Calculated properties

r2SCAN+SOC run on Ga2Cu2La3 [C2/m] finished: average DOS within approximately ±0.2 eV of the Fermi level = 0.759 states/eV per atom
DFT-r2SCAN run on Sn4InCa [Immm], in the unit cell of SrInSn4 finished: average DOS within approximately ±0.2 eV of the Fermi level = 0.398 states/eV per atom
DFT-HSE06 run on SrCaP4 [C2], at 3 GPa (remark: doubtful: the k-mesh, or the interpolation on it, may be too coarse) finished: average DOS within approximately ±0.2 eV of the Fermi level = 0.166 states/eV per atom
DFT-HSE06 run on UAsSe [I4/mmm] finished: average DOS within approximately ±0.2 eV of the Fermi level = 0.286 states/eV per atom, spin polarization near E_F = 61.21 %, largest single-site spin moment (m_max) = 2.441 μB; vs observed: UAsSe (P4/nmm): ordered moment 1.36 μB (for U, neutron diffraction)
r2SCAN+SOC run on FeGa6Ge2 [P-62m] finished: average DOS within approximately ±0.2 eV of the Fermi level = 0.318 states/eV per atom
vdW-DF-cx run on CuPbO2 [Cmmm] finished: average DOS within approximately ±0.2 eV of the Fermi level = 0.411 states/eV per atom
SCAN run on SnGeTe3 [P-31m] finished: average DOS within approximately ±0.2 eV of the Fermi level = 0.366 states/eV per atom
vdW-DF-cx run on Ag2CoSiTe4 [I-42m], +0.8% biaxial strain in the (001) plane finished: average DOS within approximately ±0.2 eV of the Fermi level = 0.563 states/eV per atom, spin polarization near E_F = -60.86 %, largest single-site spin moment (m_max) = 2.156 μB